compound, symmetry, theory, result
orthorhombic Tl3US4, #65, r²SCAN+rVV10, average Bader volume of Tl 30.4 Å³; average Bader volume of U 19.1 Å³; average Bader volume of S 28.1 Å³
tetragonal ThRh4B4, #137, r2SCAN, average Bader volume of Th 18.4 Å³; average Bader volume of Rh 14.6 Å³; average Bader volume of B 7.9 Å³
CaMgAgZn, F-43m, r2SCAN, average Bader volume of Ca 13.7 Å³; average Bader volume of Mg 8.4 Å³; average Bader volume of Ag 33.0 Å³; average Bader volume of Zn 29.7 Å³
rhombohedral AlCr2VS6, #146, r2SCAN, average Bader volume of Al 4.6 Å³; average Bader volume of Cr 9.8 Å³; average Bader volume of V 9.6 Å³; average Bader volume of S 23.1 Å³
monoclinic C6H4Ag2N4, #14, r²SCAN+rVV10, average Bader volume of Ag 22.1 Å³; average Bader volume of C 9.9 Å³; average Bader volume of N 11.5 Å³; average Bader volume of H 5.9 Å³
ScMgCu2Ga2, P-3m1, r2SCAN, average Bader volume of Sc 11.1 Å³; average Bader volume of Mg 6.1 Å³; average Bader volume of Cu 18.6 Å³; average Bader volume of Ga 20.8 Å³
triclinic C11H16Cl2N2OPdS, #2, r²SCAN+rVV10, average Bader volume of N 11.2 Å³; average Bader volume of H 5.9 Å³; average Bader volume of Pd 19.6 Å³; average Bader volume of C 8.8 Å³; average Bader volume of O 13.6 Å³; average Bader volume of S 20.9 Å³
tetragonal H2S, #142, r²SCAN+rVV10, average Bader volume of H 7.4 Å³; average Bader volume of S 32.2 Å³
beta-YAl3, #166, r2SCAN, average Bader volume of Y 16.2 Å³; average Bader volume of Al 20.5 Å³
SrNb5Se8, C2/m, r2SCAN, average Bader volume of Sr 19.0 Å³; average Bader volume of Nb 14.6 Å³; average Bader volume of Se 25.3 Å³
tetragonal Zr4TaAl3, #140, r2SCAN, average Bader volume of Zr 17.8 Å³; average Bader volume of Ta 22.3 Å³; average Bader volume of Al 22.0 Å³
Bi3O2(PO4)2, P-1, r2SCAN, average Bader volume of Bi 17.2 Å³; average Bader volume of P 2.8 Å³; average Bader volume of O 13.9 Å³
tetradymite-type Hf2PTe2, -, r²SCAN+rVV10, average Bader volume of Hf 13.9 Å³; average Bader volume of P 23.6 Å³; average Bader volume of Te 36.1 Å³
tetragonal Tl5LaCl8, #82, r²SCAN+rVV10, average Bader volume of Tl 29.7 Å³; average Bader volume of La 20.0 Å³; average Bader volume of Cl 28.6 Å³
Cs6U5O12(AsO4)4, P-1, r2SCAN, average Bader volume of Cs 37.3 Å³; average Bader volume of U 14.5 Å³; average Bader volume of As 8.0 Å³; average Bader volume of O 16.9 Å³
rock-salt EuTe, #225, r²SCAN+rVV10, average Bader volume of Eu 21.9 Å³; average Bader volume of Te 47.0 Å³